With DFT-PBEsol, we obtain for rock-salt MgO:Sc with 2 Sc_Mg and 1 Mg vacancy in 16 formula units (lowest arrangement found, stress-free, space group Fmm2, pseudocubic axes a ≤ b ≤ c) (remark: not checked against measurements; includes local shifts around the defects) a mean polar displacement of Mg along a of 0.007 Å, a mean polar displacement of Mg along b of 0.007 Å, a mean polar displacement of Mg along c of 0.000 Å and an ionic polarization from formal charges of 0.1 μC/cm².